LiAsF6 in R-3
functional: r2SCAN+rVV10
modulus of rigidity (G): 25 GPa
E: 59 GPa